DFT results

Zr3O3N2 (space group Cmcm), S incorporated on the N sublattice by r2SCAN with HSE06 band edges -> charge-state transition level (+/−) referenced to the VBM 3.50 eV, charge-state transition level (+/−) under the CBM 0.57 eV, charge-state transition level (−/3−) referenced to the VBM 3.65 eV, charge-state transition level (−/3−) under the CBM 0.42 eV